NbW3S4Se4 in P3m1 | GFN1-xTB (tight binding) | frequency of the lowest Γ-point optical mode (negative values denote imaginary frequencies) 10.12 cm⁻¹
Co2Ni2Si7Ge in Fmm2 | PET-OMat-S (machine-learned potential) | frequency of the lowest Γ-point optical mode (negative values denote imaginary frequencies) 145.5 cm⁻¹
tetragonal Cu2S, uniaxial strain ∥ [110]: +0.5% | PET-OMat-S (machine-learned potential) | frequency of the lowest Γ-point optical mode (negative values denote imaginary frequencies) 48.16 cm⁻¹
In3GaSbAs3 in Pm, no. 6 | DFT (LDA) | frequency of the lowest Γ-point optical mode (negative values denote imaginary frequencies) 27.59 cm⁻¹
GaAlAs2 in P3m1, no. 156, same cell size and shape as GaAlP2 | DFT-PBEsol | frequency of the lowest Γ-point optical mode (negative values denote imaginary frequencies) 37.71 cm⁻¹
GeSi9 in R3m, no. 160 | Tersoff (force field) | frequency of the lowest Γ-point optical mode (negative values denote imaginary frequencies) 78.94 cm⁻¹
NiCuAl in I4mm, no. 107 | DFT-PBEsol | frequency of the lowest Γ-point optical mode (negative values denote imaginary frequencies) 205.1 cm⁻¹
K2AgSbCl6 in Fm-3m, no. 225, at 1 gigapascals | PET-OMat-S (machine-learned potential) | frequency of the lowest Γ-point optical mode (negative values denote imaginary frequencies) -64.41 cm⁻¹
WMoO6 in Amm2, no. 38, at 3 gigapascals | DFT-PBE | frequency of the lowest Γ-point optical mode (negative values denote imaginary frequencies) 62.41 cm⁻¹ | one-third of the trace of the high-frequency dielectric tensor 5.926 | polarization-averaged long-wavelength refractive index 2.434
SnGeO2 in P4/nmm, no. 129, uniaxial strain ∥ [110]: +2% | rev-vdW-DF2 | frequency of the lowest Γ-point optical mode (negative values denote imaginary frequencies) -73.95 cm⁻¹
wurtzite InN in P63mc, -1.5% uniaxial strain along [0001] | DFT-PBE | frequency of the lowest Γ-point optical mode (negative values denote imaginary frequencies) 84.79 cm⁻¹
Nb3VC2N2 in R3m, no. 160 | PET-OMAD-S (machine-learned potential) | frequency of the lowest Γ-point optical mode (negative values denote imaginary frequencies) 102.4 cm⁻¹